K2Ti2O5 (space group C2/m) by SCAN+rVV10 → onset of strong absorption (10 per μm) 4.293 eV, reflectance at 589 nm 10.85 %, refractive index at 589 nm 1.982, extinction coefficient at 589 nm 0.000, refractive index at 193 nm 2.071, extinction coefficient at 193 nm 1.031
8H-SiC, +3.6% shear strain between [11-20] and [1-100] by evGW0@r2SCAN → onset of strong absorption (10 per μm) 5.622 eV, reflectance at 589 nm 19.11 %, refractive index at 589 nm 2.554, extinction coefficient at 589 nm 0.000, refractive index at 193 nm 3.723, extinction coefficient at 193 nm 0.588; vs lab value: unstrained SiC (α, wurtzite, P63mc): refractive index = 2.7 (at 420 nm, close to the bandgap wavelength)
ZnHfN2 (space group I4_1/amd) by GGA-PBEsol → onset of strong absorption (10 per μm) 2.838 eV, reflectance at 589 nm 31.38 %, refractive index at 589 nm 3.544, extinction coefficient at 589 nm 0.108, refractive index at 193 nm 2.052, extinction coefficient at 193 nm 1.340
CsSbN2 (space group Fd-3m) by r²SCAN → onset of strong absorption (10 per μm) 2.333 eV, reflectance at 589 nm 19.34 %, refractive index at 193 nm 2.139, extinction coefficient at 193 nm 0.684
M'-LuTaO4 (space group P2/c), -0.75% biaxial strain in the (010) plane by HSE (remark: doubtful: the result may have an error that comes from the set-up or the analysis) → onset of strong absorption (10 per μm) 6.229 eV, reflectance at 589 nm 12.36 %, refractive index at 589 nm 2.085, refractive index at 193 nm 2.989, extinction coefficient at 193 nm 0.342
thortveitite-type Mg2As2O7 (space group C2/m), -1% uniaxial strain along [010] by HSE → onset of strong absorption (10 per μm) 6.552 eV, reflectance at 589 nm 6.726 %, refractive index at 589 nm 1.700, extinction coefficient at 589 nm 0.000, refractive index at 193 nm 2.030, extinction coefficient at 193 nm 0.126
MgPb3Se2Te2 (space group Cmm2) by r²SCAN → onset of strong absorption (10 per μm) 1.807 eV, reflectance at 589 nm 48.66 %, refractive index at 589 nm 5.283, extinction coefficient at 589 nm 1.297, extinction coefficient at 193 nm 1.604
alpha-quartz SiO2, +1.2% shear strain between [11-20] and [0001] by HLE17 → onset of strong absorption (10 per μm) 8.913 eV, reflectance at 589 nm 3.633 %, refractive index at 589 nm 1.471, extinction coefficient at 589 nm 0.000, refractive index at 193 nm 1.573, extinction coefficient at 193 nm 0.000; vs lab value: unstrained SiO2 (quartz, P3121): refractive index = 1.544 (optical frequencies)